Computed values

Calculations on a neutral Bi-on-Te antisite (3-fold site) in a sheet of Bi2Sb2Se3Te3 (20-atom cell) with LAK (remark: doubtful) yield an electron affinity of 4.68 eV.
Calculations on the (100) surface of BaInP (Pnma) (7.6 Å film) with SG4 yield a work function of 3.13 eV.
With r2SCAN+D3(BJ), we obtain for Ga2AlSe3 (P-1) (remark: doubtful) an electron effective mass of 0.45 m_e.
With HSE06, we obtain for Mo substituting for Ti (site 3 of 3) in Ti5Ir3 (P4/mmm) (1 in 20) a density of states within about 0.4 eV of the Fermi level of 0.418 states/eV per atom.
With SOGGA, we obtain for B5N4As (Imm2) a density of states within about 0.4 eV of the Fermi level of 0.038 states/eV per atom.
With r2SCAN+D3(BJ)-ATM, we obtain for a Nb atom occupying a vanadium lattice site (site 2 of 2) in V2Ta2SrO11 (Cm) (1/4 substitution) a substitution energy of -0.53 eV.
Calculations on SnSc6Se5 (C2/m) with r2SCAN+rVV10 yield a density of states within about 0.4 eV of the Fermi level of 0.539 states/eV per atom.
Calculations on the HgZrS2(100) surface (C2/c) (15.5 Å slab) with HISS yield a calculated band gap of 0.00 eV.
With PBEsol, we obtain for the InMg6Ba2(100) surface (C2/m) (5.3 Å slab) a surface energy of 0.55 J/m2.
Calculations on the Al2InPd8(100) surface (C2/m) (6.4 Å slab) with r2SCAN yield a calculated band gap of 0.00 eV.
With PET-OMat-S (machine-learned potential), we obtain for a neutral Cr vacancy in Cr2FeRhN (P4/mmm) (30-atom cell, from the pure elements) a formation energy of 1.19 eV.
With PBEsol, we obtain for the ZnLa3N(11-20) surface (R-3c) (7.0 Å slab) a surface energy of 0.93 J/m2.
Calculations on a Ti atom occupying a Nb lattice site (3-fold site) in niobium nitride (NbN) (P-62m) (1/18 substitution) with HSE06 yield a substitution energy of -0.94 eV.
Calculations on a neutral Sn monovacancy in Sn2RuZr6 (P-62m) (27-atom simulation cell) with PBEsol yield a density of states within about 0.4 eV of the Fermi level of 1.058 states/eV per atom.
With PBEsol, we obtain for MgLiFrTe2 (I-4m2) a calculated smallest direct gap of 2.279 eV.
Calculations on the Cu2SrSi2(100) surface (I4/mmm) (6.2 Å slab) with PBEsol yield a work function of 3.93 eV.
With PBEsol, we obtain for a neutral Zr monovacancy in Zn4ZrHf (F-43m) (24-atom simulation cell) a density of states within about 0.4 eV of the Fermi level of 0.754 states/eV per atom.
Calculations on a neutral S monovacancy (site 9 of 10) in Nb2ZrHf2S10 (P3m1) (45-atom simulation cell) with HISS yield a density of states within about 0.4 eV of the Fermi level of 0.210 states/eV per atom.
Calculations on CrInCs2I5Cl (I4mm) with HISS (remark: not the ground state) yield a largest spin moment on one atom of 3.136 μB.
Calculations on a neutral Ti monovacancy in SnTi2Ba3O9 (Cmm2) (30 atoms per supercell, pure elements as reference) with r2SCAN+D3(BJ) yield a formation energy of 16.04 eV.
Calculations on the BiSO3F(001) surface (P21/m) (12.9 Å slab) with HSEsol+SOC yield an ionization potential of 7.25 eV.
Calculations on Bi3Ga2AlCs3H3 (R3) with HLE17 (remark: doubtful: the gap is so narrow that the bands may be inverted) yield an electron effective mass of 0.03 m_e.
With EAM (force field), we obtain for PdPt4Co (P4/mmm) a volume of 14.2 Å³/atom.
With r2SCAN+SOC, we obtain for the RuV7(100) surface (I4/mmm) (10.5 Å slab) (remark: doubtful: it includes the strain energy of another functional's geometry) a surface energy of 2.83 J/m2.
With HSE12s, we obtain for MgHf3N (Cmcm) a calculated band gap of 0.00 eV.
With HSE12s, we obtain for the AlPdZr2(110) surface (P4/mmm) (4.2 Å slab) a density of states within about 0.2 eV of the Fermi level of 1.048 states/eV per atom.
Calculations on Cr8N (P42/mnm) with SevenNet-l3i5 (machine-learned potential) yield a shear modulus (Hill average) of 61.38 GPa, a Young's modulus (Hill average) of 167.5 GPa, an elastic constant C11 of 276.3 GPa, an elastic constant C12 of 155.8 GPa, an elastic constant C13 of 176.0 GPa and an elastic constant C33 of 297.7 GPa.
Calculations on the (10-10) surface plane of magnesium sulfide (MgS) (P63mc) (3.5 Å slab) with LDA yield a calculated band gap of 1.00 eV.
With HSE06, we obtain for a S atom occupying a Br lattice site (next to 1 Ca and 2 Pb) in a sheet of PbCa2Br6 (1/18 substitution) a lattice constant a of 4.313 Å, a lattice constant b of 22.55 Å, a height between the outermost atoms of 3.275 Å, a mean distance from the doped site to its 3 nearest neighbours of 2.766 Å and a change in area per atom of -1.168 %.
When undoped ZnSiP2 (I-42d) is measured, the band gap is 2.2 eV (approximate value). With DD-r2SCANH, we obtain for a Ru atom occupying a Si lattice site in chalcopyrite-type zinc silicon phosphide (x_Ru = 25%) a calculated widest gap near the Fermi level of 0.985 eV and a calculated gap between filled and empty levels of 0.985 eV.
Calculations on a neutral O monovacancy (site 3 of 4) in SnGe3O8 (P2/m) (48-atom simulation cell) with HSE06 yield a calculated widest gap near the Fermi level of 2.076 eV and a calculated gap between filled and empty levels of 2.076 eV.
With r2SCAN, we obtain for Ga substituting for Sn (site 2 of 4) in Sn4Si3Ge5 (Cm) (6.25% Ga) a density of states within about 0.4 eV of the Fermi level of 0.093 states/eV per atom.